Computed values

TASK gives H interstitial near the amorphous Al2O3/amorphous SiO2 interface (3.6 Å into the amorphous SiO2 from interface 2, bonded to 1 O at charge +1, bonded to 1 Si at charge -1) (remark: one site in one model; a lower state of another sort isn't counted; the same calculation in HSE06 missed its lab check) a Hubbard U of the defect level, U_eff, with q = 0 as the middle charge state of -1.27 eV. LAK on r2SCAN geometries gives a Zn atom (bonded to 3 O; to 4 O without the defect; 3.05 Å from the defect) at an O vacancy holding one H (charge +1; as H on metal; the missing O was bonded to 2 In and 2 Zn; nearest metals In at 1.9 Å, In at 2.4 Å, Zn at 2.8 Å, Zn at 2.8 Å and Zn at 3.0 Å) in amorphous InGaZnO4 quenched at 270 K/ps (remark: such values missed their lab check; a learned potential made the glass) a zinc-67 quadrupolar coupling C_Q of 55.6 MHz. transition-state theory on ωB97M-V//r2SCAN+rVV10 gives the etch step (*Si)Ge(OH)3 + HF(g) + H2O(g) → *SiH + GeF(OH)3(g) + H2O(g) (HF breaking the last Ge-Si back bond, with H2O as the proton's relay) on Si(111) terminated with one H per outermost Si atom (1.15 nm² cell) (remark: r2SCAN+rVV10 missed its lab check on barriers) a log10 of the rate constant (s⁻¹) from the adsorbed state at 25 °C of -29.9, a log10 of the rate constant (s⁻¹) from the adsorbed state at 250 °C of -12.1 and a log10 of the rate constant (s⁻¹) from the adsorbed state at 600 °C of -2.6. r2SCAN+rVV10 gives Nd-doped polar orthorhombic ZrO2 (Pca2₁) with Nd on 6.25% of cation sites and charge-compensating vacancies on 1.56% of O sites ((001) film at +2% biaxial strain, one quasi-random Zr30Nd2O63 cell) (remark: not checked against measurements) an a of 5.401 Å, a lattice constant b of 5.185 Å and a unit-cell edge c of 5.062 Å. r2SCAN+rVV10//rev-vdW-DF2 predicts that the reaction Al(acac)(CH3)* → Al(CH3)* + acac* on Ni(111) (acac: acetylacetonate) (remark: this method puts whole depositions too far uphill) has a reaction energy at infinite separation of the adsorbed species of 0.82 eV. r2SCAN gives an O atom (bonded to 1 In, 1 Ga and 1 Zn; 2.21 Å from the defect) at an O vacancy (charge +2; the missing O was bonded to 1 In and 2 Ga; nearest metals Ga at 2.0 Å, In at 2.4 Å, Ga at 2.6 Å, Zn at 2.6 Å and In at 3.2 Å) in amorphous In-Ga-Zn-O (In:Ga:Zn = 1:2:1) (remark: such values missed their lab check; a learned potential made the glass; includes a lasting rearrangement of the glass) a ¹⁷O quadrupolar coupling constant C_Q of 6.13 MHz and an electric field gradient asymmetry parameter of 0.13. r2SCAN + T-matrix and Boltzmann transport gives F at the As position in zinc-blende AlAs (charge +2, F relaxed off the site, no free-carrier scattering, 1e20 defects/cm³) (remark: this method missed its lab check on dopants that give free carriers; the defect's scattering is probably a little low) an average rate of phonon scattering by defects at 0.5 THz of 0.085 ns⁻¹, an average rate of phonon scattering by defects at 1 THz of 1.6 ns⁻¹, an average rate of phonon scattering by defects at 1.5 THz of 11 ns⁻¹, an average rate of phonon scattering by defects at 2 THz of 59 ns⁻¹, an average rate of phonon scattering by defects at 3 THz of 100 ns⁻¹ and an average rate of phonon scattering by defects at 4 THz of 120 ns⁻¹. ωB97M-V without VV10//ωB97X-D3(BJ) gives gaseous InMe(OiPr) (name: isopropoxo(methyl)indium) (remark: not checked against measurements) an orientationally averaged static electronic polarizability of 15.5 Å^3. r2SCAN gives the Σ43 (761)[-111] symmetric tilt grain boundary in bcc Mo a min. Mo-Mo interatomic distance, d_min of 2.44 Å. B3LYP-D4/C-PCM predicts that the first intermediate in the aqueous cleavage of the Si-N bond of Si(OH)2-NH in the ring Si(OH)2NH(SiH2NH)3 (a cluster model of silicon nitride) by HF2⁻ (3 further explicit waters, etchant at 1 mol/L, associative path; at this point: adduct) has a distance between the central Si and the leaving N of 1.735 Å, a Si–F distance to the incoming group of 1.815 Å and a ∠(new ligand–central atom–leaving group) of 87 deg. r2SCAN+rVV10 predicts that a C atom (bonded to 2 O and C) of intact adsorbed acetic acid on bare MgO(100) (coverage 0.71 per nm²) (remark: at best metastable, as a reacted form is lower) has a min. C-O bond distance of 1.21 Å, a max. C-O bond distance of 1.34 Å, a d(C–C) of 1.49 Å and a Δz above the uppermost heavy atom of the adsorbate-free surface of 3.2 Å. ωB97M-V//r2SCAN+rVV10 gives SiMe3Cl adsorbed on a free monolayer of h-BN (coverage 0.74 per nm², intact) (remark: not checked against measurements) a ΔE_ads (negative means binding) of -0.41 eV. RPBE on rescaled r2SCAN geometries predicts that a freestanding NW (wire axis ∥ [100], D = 2.14 nm) of cubic NiAl (Pm-3m) (88 atoms per repeat, as Al44Ni44) has a N(E_F) of 0.495 states/(eV atom). HISS gives a Si dangling bond with two Ge back bonds and one O back bond near the interface between a HfO2/SiO2 stack and Si0.75Ge0.25(001) strained to the Si lattice constant (0.4 Å into the Si0.75Ge0.25 from interface 4, the lower (001) face of Si0.75Ge0.25 against SiO2, total charge 0, reaction: Si-H + HF → Si-F + H2) (remark: one path at one site in one model; the molecule starts bonded to another atom; an end point may not be fully relaxed; not checked against measurements) an E_a,fwd of 2.04 eV. r2SCAN predicts that Pb at the Si position in quartz (SiO2) (P3_221) (net spin 0 μB at charge 0 and 1 μB at charge -1) (remark: this method missed its lab check) has a charge-state transition level (-/0) referenced to the VBM of 3.71 eV and a charge-state transition level (-/0) under the CBM of 2.90 eV. DD-r2SCAN predicts that a complex of N at a substitutional site and a H interstitial in diamond (C) (in its lowest form at each charge) has a relaxation volume ΔV_rel of the 0 charge state of 4.6 Å^3, a strain derivative of the formation energy in charge state 0 under tensile biaxial strain in the (001) plane of -241 meV/%, a minimum ∂E_form/∂ε over orientations, uniaxial tension along [110] with lateral relaxation, charge state 0 of -263 meV/% and a strain derivative of the defect formation energy for uniaxial stress along [110] (tensile strain positive), charge state 0, maximum over defect orientations of 25 meV/%. PBEsol predicts that tetragonal (P42/nmc) HfO2 with Mg on 3.12% of the cation sites and compensating vacancies on 1.56% of the O sites (stress-free, one quasi-random Hf31MgO63 cell) (remark: not checked against measurements) has a calculated band gap E_g (counting any defect levels) of 4.36 eV. PBEsol on r2SCAN geometries gives Ag at a substitutional site in hexagonal Re (P6_3/mmc) (remark: not checked against measurements) an E_sol(Ag) vs. bulk Ag of 1.67 eV. scalar-relativistic r2SCAN gives an isolated neutral Sc–Bi atom pair (lowest electronic state found, positive if the Bi end is positive) a dipole moment at a separation of 0.7 Å of -2.19 D, a dipole moment at a separation of 0.8 Å of -2.09 D, a dipole moment at a separation of 0.9 Å of -3.38 D, a dipole moment at a separation of 1 Å of -4.30 D, a dipole moment at a separation of 1.1 Å of -5.08 D and a dipole moment at a separation of 1.2 Å of -5.30 D. r2SCAN predicts that an O atom (bonded to 4 In; 3.86 Å from the defect) at an O vacancy (charge +2; the missing O was bonded to 1 In, 1 Ga and 2 Zn; nearest metals Zn at 2.1 Å, In at 2.5 Å, Ga at 2.6 Å, Zn at 2.7 Å and Zn at 3.5 Å) in amorphous In-Ga-Zn oxide (In:Ga:Zn = 4:2:3) (remark: such values missed their lab check; a learned potential made the glass; includes a lasting rearrangement of the glass) has a ¹⁷O quadrupolar coupling constant C_Q of 2.12 MHz and an electric field gradient asymmetry parameter of 0.61. ωB97M-V//ωB97X-D3(BJ) gives the homogeneous gas reaction in which CuCl oxidatively adds H2O to afford CuH(OH)Cl an Eckart-barrier tunnelling transmission coefficient at 100 °C for the highest saddle point along the triplet reaction path of 2.8, an Eckart-barrier tunnelling transmission coefficient at 200 °C for the highest saddle point along the triplet reaction path of 1.9, an Eckart-barrier tunnelling transmission coefficient at 300 °C for the highest saddle point along the triplet reaction path of 1.5 and an Eckart-barrier tunnelling transmission coefficient at 400 °C for the highest saddle point along the triplet reaction path of 1.3. r2SCAN gives interstitial O in amorphous In-Ga-Zn oxide (In:Ga:Zn = 2:1:1) (at a site where it rests at charge 0 as a peroxide ion, with O bonded to Ga at 1.87 Å, In at 2.22 Å, and O bonded to Zn at 2.12 Å, In at 2.13 Å, In at 2.50 Å) (remark: a learned potential made the glass; not checked against measurements, and a related check on crystals missed; one site in one model; includes a lasting rearrangement of the glass) a charge-state transition level (2-/0) referenced to the VBM of 0.55 eV. r2SCAN+rVV10 gives the band of the Hf-Cl stretch of Cl bonded to Hf (one mode per cell) at the reacting site after the step O-H* + O-HfCl3* → (O)2HfCl2* + HCl (earlier: HfCl4 binds at O-H and loses Cl as HCl) on hydroxyl-terminated monoclinic HfO2(-111) with 2.3 terminal and 2.3 bridged OH per nm² (1.3 nm² cell) (remark: such values missed their lab check in r2SCAN+rVV10; the product may have lower forms) a harmonic frequency of 375 cm-1 and a harmonic frequency with H replaced by D of 375 cm-1. HSE06 on r2SCAN geometries predicts that an O atom (bonded to 2 Ga and 1 Zn; 2.73 Å from the defect) at an O vacancy holding one H (charge +1; as H on metal; the missing O was bonded to 3 Ga; nearest metals Ga at 1.9 Å, Ga at 2.4 Å, Ga at 2.6 Å, Ga at 3.0 Å and Zn at 3.3 Å) in amorphous gallium-zinc oxide (2:1 Ga:Zn) (remark: such values missed their lab check; a learned potential made the glass; includes a lasting rearrangement of the glass) has a ¹⁷O quadrupolar coupling constant C_Q of 5.85 MHz.